DFT results

| Formula | Symmetry | Theory | Temperature derivative of thermal pressure in the a direction at 300 K [MPa/K] | Temperature derivative of thermal pressure in the b direction at 300 K [MPa/K] | Compressive thermal stress along c per unit temperature rise in a fixed cell at 300 K [MPa/K] |
|---|---|---|---|---|---|
| InAlN2 | Pmc21 | DFT-r2SCAN | 1.9 | 2.0 | 1.7 |